Computed values

According to r²SCAN, a neutral Si vacancy in Fe3Si [Fm-3m] (Si-rich) (remark: ends as Fe on Si's site beside a vacancy of Fe) has a defect formation energy of 2.06 eV.
At the r²SCAN level, a neutral N vacancy in MgB9N [R-3m] (N-rich) shows a defect formation energy of 6.32 eV.
According to r²SCAN, a neutral Pd monovacancy in D024 TiPd3 [P63/mmc] (at (0.5, 0, 0), Wyckoff 6g, in the Pd-rich regime) has a defect formation energy of 2.04 eV.
At the r²SCAN level, a neutral Ir vacancy in SrCa6Ir [C2/c] (Ir-rich) shows a defect formation energy of 1.40 eV.
At the r²SCAN level, a neutral C monovacancy in Ti4CN3 [Pm-3m] (C-rich) shows a defect formation energy of 0.68 eV.
At the r²SCAN level, a neutral Pt vacancy in Y2NiPt3Si4 [P-4m2] (site 1b at 0.5 0.5 0, Pt-rich) shows a defect formation energy of 2.62 eV.
At the r²SCAN level, a neutral O vacancy in Sr2Ir3O8 [C2/m] (site 4i at 0.4 0 0.54, O-rich) shows a defect formation energy of 3.11 eV.
According to r²SCAN, a neutral O monovacancy in Ca2Ti3O8 [C2/m] (4i, frac. coords. 0.1 0 0.41, μ_O at the O-rich limit) has a defect formation energy of 6.00 eV.